Computed values

Compound, Case, Functional, Remark, Result
non-crystalline InGaZnO4, "In atom (bonded to 5 O; 2.80 Å from the defect) at an O vacancy holding two H (charge +2; as one H on metal and a hydroxyl; the missing O was bonded to 1 In and 2 Ga; nearest metals Ga at 1.9 Å, Ga at 2.1 Å, In at 2.3 Å, Zn at 2.9 Å and Zn at 3.1 Å)", r²SCAN, "such values missed their lab check, which had only other elements; a learned potential made the glass; includes a lasting rearrangement of the glass", ¹¹⁵In quadrupolar coupling constant C_Q -256 MHz; EFG asymmetry parameter η 0.66
non-crystalline In2O3, "In atom (with a share of the trapped electrons; neighbours O at 2.14, 2.14, 2.16 and 2.45 Å; nearest metal In at 2.88 Å; 3.1 Å from the defect) at interstitial H (charge -1; as a hydroxyl; nearest metals In at 2.4 Å, In at 2.5 Å, In at 2.6 Å, In at 2.8 Å and In at 3.1 Å)", LAK on r2SCAN geometries, "such values missed their lab check, which had only other elements; a learned potential made the glass; the structure isn't a minimum in HSE06; metals trap two of the electrons, and in HSE06 such forms are almost never as stable as charge +1; includes a lasting rearrangement of the glass", ¹¹⁵In quadrupolar coupling constant C_Q 226 MHz; EFG asymmetry parameter η 0.68
amorphous indium zinc oxide with an atomic In:Zn ratio of 1:2, "In atom (bonded to 6 O; 2.56 Å from the defect) at interstitial H (charge -1; as a hydroxyl; nearest metals In at 2.6 Å, Zn at 2.7 Å, In at 2.8 Å, Zn at 2.8 Å and Zn at 2.9 Å)", LAK on r2SCAN geometries, "such values missed their lab check, which had only other elements; a learned potential made the glass; metals trap two of the electrons, and in HSE06 such forms are almost never as stable as charge +1; includes a lasting rearrangement of the glass", ¹¹⁵In quadrupolar coupling constant C_Q -141 MHz
"amorphous mixed oxide of indium, gallium and zinc in the atomic proportions 3:1:2", "In atom (bonded to 6 O; 3.06 Å from the defect) at interstitial H (charge +1; as a hydroxyl; nearest metals In at 2.6 Å, In at 2.6 Å, In at 2.7 Å, Ga at 2.8 Å and Ga at 2.9 Å)", LAK on r2SCAN geometries, "such values missed their lab check, which had only other elements; a learned potential made the glass", ¹¹⁵In quadrupolar coupling constant C_Q -67 MHz
"amorphous mixed oxide of indium, gallium and zinc in the atomic proportions 2:1:1", "In atom (bonded to 5 O; 4.00 Å from the defect) at interstitial H (charge -1; as a hydroxyl; nearest metals In at 2.5 Å, Zn at 2.5 Å, In at 2.6 Å, In at 2.6 Å and Zn at 2.7 Å)", LAK on r2SCAN geometries, "such values missed their lab check, which had only other elements; a learned potential made the glass; metals trap two of the electrons, and in HSE06 such forms are almost never as stable as charge +1", ¹¹⁵In quadrupolar coupling constant C_Q 189 MHz
amorphous indium zinc oxide with an atomic In:Zn ratio of 1:3, "In atom (bonded to 5 O at 2.09 to 2.16 Å), defect-free, quenched sample 2", r²SCAN, "such values missed their lab check, which had only other elements; a learned potential made the glass", ¹¹⁵In quadrupolar coupling constant C_Q 137 MHz; EFG asymmetry parameter η 0.41